DFT results

## beta-SiC, Ga(C) defect
DD-RSH-CAM results
nearest-neighbour distance d_NN of Ga (neighbour: Si), charge +3: 2.26 Å
Δr(Ga) from the lattice site, q = +3: 0.13 Å
nearest-neighbour distance d_NN of Ga (neighbour: Si), charge +2: 2.27 Å
Δr(Ga) from the lattice site, q = +2: 0.00 Å
nearest-neighbour distance d_NN of Ga (neighbour: Si), charge +1: 2.19 Å
Δr(Ga) from the lattice site, q = +1: 0.06 Å